DFT results

At the r²SCAN level, Mg3Sb (space group P-3m1, #164) (non-spin-polarized) shows a ΔH_f of -0.14 eV per atom.
According to r²SCAN, LuTcB4 (space group Pmma, #51) has a ΔH_f of -0.44 eV per atom.
According to r²SCAN+rVV10, hexagonal copper(II) sulfide has a ΔH_f of -0.28 eV per atom. Experiment gives it a formation enthalpy of -53.1 kJ/mol (298 K).
At the r²SCAN level, HgSeO2F (space group P-1) shows a ΔH_f of -0.96 eV per atom.
According to rev-vdW-DF2, TaSiSb (space group P4/nmm, #129) has a ΔH_f of -0.29 eV per atom.
At the r²SCAN level, AgPb2CdO6 (space group Cmmm, #65) shows a ΔH_f of -0.86 eV per atom.
At the r²SCAN level, Cs3Li3Sb2 (space group R-3m) shows a ΔH_f of -0.63 eV per atom.
At the r²SCAN level, Zn2Sn5P4Cl4 (space group P2/m) shows a ΔH_f of -0.46 eV per atom.
According to r²SCAN, NaBaAs (space group P-62m, #189) has a ΔH_f of -1.07 eV per atom.
At the r²SCAN level, cubic holmium pyrogermanate shows a ΔH_f of -2.89 eV per atom.
According to GGA-PBE, LiMg2In (space group I4/mmm, #139) has a ΔH_f of -0.15 eV per atom.
At the r²SCAN level, PbZnO2 (space group P4mm, #99) shows a ΔH_f of -1.19 eV per atom.
According to r²SCAN+rVV10, CaSnSe2 (space group I41/amd) has a ΔH_f of -1.37 eV per atom.
According to r²SCAN, Dy2Ge2O7 (dysprosium pyrogermanate) (space group P21/c, #14) (non-spin-polarized) has a ΔH_f of -2.81 eV per atom.
According to r²SCAN+rVV10, LiLaSiS4 (space group Ama2) has a ΔH_f of -1.65 eV per atom.
At the BEEF-vdW level, ReCoP (space group Pnma) shows a ΔH_f of -0.30 eV per atom.
At the r²SCAN level, Tl2Bi2TeSe3 (space group R3m, #160) shows a ΔH_f of -0.46 eV per atom.
According to r²SCAN+rVV10, PtS2 (platinum disulfide) (space group P63mc, #186) has a ΔH_f of -0.44 eV per atom. In the lab, PtS2 (P-3m1) shows a formation enthalpy of -26.64 kcal/mol (298 K).
According to r²SCAN+rVV10, Ba2Se2S (space group I41md, #109) has a ΔH_f of -1.94 eV per atom.
At the HSE level, RbTaO3 (rubidium tantalate) (space group Pm-3m, #221) shows a ΔH_f of -2.63 eV per atom.
At the r²SCAN level, Ni2AlGe2 (space group P-3m1, #164) shows a ΔH_f of -0.23 eV per atom.
According to r²SCAN+rVV10, RaBaBi (space group I4/mmm, #139) has a ΔH_f of -0.91 eV per atom.
At the r²SCAN level, Hf2ZrN (space group Cmmm, #65) shows a ΔH_f of -1.04 eV per atom.
According to r²SCAN, NdEr2O3Br3 (space group P-3m1, #164) has a ΔH_f of -3.20 eV per atom.
At the r²SCAN level, K3Zn2GeAs3 (space group P3m1) shows a ΔH_f of -0.51 eV per atom.
According to r²SCAN, Ba2Bi2O2Se3 (space group C2/m, #12) has a ΔH_f of -1.71 eV per atom.
At the optB86b-vdW level, BaY2S2F4 (space group I4mm, #107) shows a ΔH_f of -3.39 eV per atom.
At the r²SCAN level, MoH2 (molybdenum dihydride) (space group Fm-3m, #225) shows a ΔH_f of 0.07 eV per atom.
According to GGA-PBE, Y2MgGa2 (space group P4/mbm, #127) has a ΔH_f of -0.57 eV per atom.
According to r²SCAN+rVV10, Ta4AsTe4 (space group P4/mcc, #124) has a ΔH_f of -0.34 eV per atom.
According to r²SCAN, Ir3PtBe4 (space group Im-3m, #229) has a ΔH_f of -0.66 eV per atom.
According to r²SCAN, CuInTiO4 (space group R3m) has a ΔH_f of -2.04 eV per atom.